MgRh2Sn (P4/mmm); r²SCAN; imaginary part of the interband dielectric function at 0.5 eV 71; imaginary part of the interband dielectric function at 0.75 eV 32; imaginary part of the interband dielectric function at 1 eV 25; imaginary part of the interband dielectric function at 1.25 eV 23; imaginary part of the interband dielectric function at 1.5 eV 21; imaginary part of the interband dielectric function at 2 eV 18
ZrZn₅ (P6/mmm, hexagonal); r²SCAN; imaginary part of the interband dielectric function at 0.5 eV 49; imaginary part of the interband dielectric function at 0.75 eV 36; imaginary part of the interband dielectric function at 1 eV 30; imaginary part of the interband dielectric function at 1.25 eV 26; imaginary part of the interband dielectric function at 1.5 eV 23; imaginary part of the interband dielectric function at 2 eV 23
YIn (Cmcm, orthorhombic); r²SCAN; imaginary part of the interband dielectric function at 0.5 eV 34; imaginary part of the interband dielectric function at 0.75 eV 24; imaginary part of the interband dielectric function at 1 eV 21; imaginary part of the interband dielectric function at 1.25 eV 23; imaginary part of the interband dielectric function at 1.5 eV 18; imaginary part of the interband dielectric function at 2 eV 11
Ni₈GaSi₂ (C2/m, monoclinic); r²SCAN; imaginary part of the interband dielectric function at 3 eV 8.4; imaginary part of the interband dielectric function at 5 eV 7.8
YCoRhSi₂ (I4̄m2, tetragonal); r²SCAN; imaginary part of the interband dielectric function at 0.5 eV 46; imaginary part of the interband dielectric function at 0.75 eV 45; imaginary part of the interband dielectric function at 1 eV 32; imaginary part of the interband dielectric function at 1.25 eV 23; imaginary part of the interband dielectric function at 1.5 eV 22; imaginary part of the interband dielectric function at 2 eV 13
Ba3Au (P4/mmm); r²SCAN; imaginary part of the interband dielectric function at 0.5 eV 40; imaginary part of the interband dielectric function at 0.75 eV 27; imaginary part of the interband dielectric function at 1 eV 21; imaginary part of the interband dielectric function at 1.25 eV 19; imaginary part of the interband dielectric function at 1.5 eV 11; imaginary part of the interband dielectric function at 2 eV 11
Ta₂Pt₉Ag (P4/mmm, tetragonal); r²SCAN; imaginary part of the interband dielectric function at 0.5 eV 24; imaginary part of the interband dielectric function at 0.75 eV 23; imaginary part of the interband dielectric function at 1 eV 33; imaginary part of the interband dielectric function at 1.25 eV 47; imaginary part of the interband dielectric function at 1.5 eV 43; imaginary part of the interband dielectric function at 2 eV 35
La₃Sb (Pm3̄m, cubic); r2SCAN+rVV10; imaginary part of the interband dielectric function at 3 eV 9.6; imaginary part of the interband dielectric function at 5 eV 7.5
Zr₅SbP₂ (I4/mcm, tetragonal); r²SCAN; imaginary part of the interband dielectric function at 0.5 eV 53; imaginary part of the interband dielectric function at 0.75 eV 48; imaginary part of the interband dielectric function at 1 eV 46; imaginary part of the interband dielectric function at 1.25 eV 33; imaginary part of the interband dielectric function at 1.5 eV 25; imaginary part of the interband dielectric function at 2 eV 17
HfTa₂ (P6₃/mmc, hexagonal); r²SCAN; imaginary part of the interband dielectric function at 3 eV 23; imaginary part of the interband dielectric function at 5 eV 7.8
MgIrPdZn (Pmmm, orthorhombic); r²SCAN; imaginary part of the interband dielectric function at 0.5 eV 14; imaginary part of the interband dielectric function at 0.75 eV 18; imaginary part of the interband dielectric function at 1 eV 18; imaginary part of the interband dielectric function at 1.25 eV 22; imaginary part of the interband dielectric function at 1.5 eV 28; imaginary part of the interband dielectric function at 2 eV 20
Ti6Ga2C (Fm-3m); r²SCAN; imaginary part of the interband dielectric function at 3 eV 15; imaginary part of the interband dielectric function at 5 eV 6.1